Calculated properties

Calculations on Sc₃N₂ [#164] (+1.5% biaxial strain in the (0001) plane) with PET-OMat-S (machine-learned potential) yield a strain-induced change in total energy of 6.411 meV per atom and an average in-plane stress (tensile positive) of 4.700 GPa.
Calculations on ZrRuFeSn [#216] (+1.6% uniaxial strain along [110]) with r2SCAN+rVV10 yield a strain-induced change in total energy of 3.528 meV per atom and a uniaxial stress σ (positive in tension) of 4.460 GPa.
Calculations on CuInGeS₄ [#82] (+3% biaxial strain in the (100) plane) with PBEsol yield a strain-induced change in total energy of 7.457 meV per atom and an average in-plane stress (tensile positive) of 1.771 GPa.
Calculations on BaAgSeF [#129] (+3% uniaxial strain along [100]) with PBEsol yield a strain-induced change in total energy of 4.256 meV per atom and a uniaxial stress σ (positive in tension) of 2.114 GPa.
With PBEsol, we obtain for Ca₃SnSe₄ [#123] (-0.8% biaxial strain in the (001) plane) a strain-induced change in total energy of 1.460 meV per atom and an average in-plane stress (tensile positive) of -1.162 GPa.
Calculations on InGaZnO₄ [#160] (-3% biaxial strain in the (11-20) plane, other dimensions held) with MACE-MPA-0 (machine-learned potential) yield a strain-induced change in total energy of 24.57 meV per atom and an average in-plane stress (tensile positive) of -11.44 GPa.
Calculations on Mn3ZnC [Pm-3m] (+2.4% biaxial strain in the (110) plane) with PBEsol (remark: doubtful) yield a strain-induced change in total energy of 7.073 meV per atom.
Calculations on wurtzite BeO (+1.2% uniaxial strain along [1-100]) with Tersoff (force field) yield a strain-induced change in total energy of 1.452 meV per atom and a uniaxial stress σ (positive in tension) of 5.268 GPa.
Calculations on ordered Sn₀.₇₅Ge₀.₂₅Se [#6] (-0.75% uniaxial strain along [010]) with rVV10 yield a strain-induced change in total energy of 0.208 meV per atom and a uniaxial stress σ (positive in tension) of -0.328 GPa.
Calculations on HfS₃ [#11] (-3% uniaxial strain along [010]) with rev-vdW-DF2 yield a strain-induced change in total energy of 9.220 meV per atom and a uniaxial stress σ (positive in tension) of -4.855 GPa.
Calculations on TaCr₂ [#227] (-1% uniaxial strain along [111]) with PET-OMAD-S (machine-learned potential) yield a strain-induced change in total energy of 0.434 meV per atom and a uniaxial stress σ (positive in tension) of -1.064 GPa.
Calculations on AlBN₂ [#7] (+0.5% uniaxial strain along [001]) with rev-vdW-DF2 yield a strain-induced change in total energy of 0.340 meV per atom and a uniaxial stress σ (positive in tension) of 2.453 GPa.